Calculated properties

Formula  Symmetry  System  Method  Density of states within about 0.2 eV of the Fermi level [states/eV per atom]
TaMoRu3Ag3  P-6m2  on the lattice of TaMoRu3Pt3  r2SCAN  0.762